Calculated properties

MnNiSi4 in P4/mmm by r2SCAN => cell volume per atom 13 Å3/atom
ScCu5 in P6/mmm by r²SCAN+rVV10 => cell volume per atom 14 Å3/atom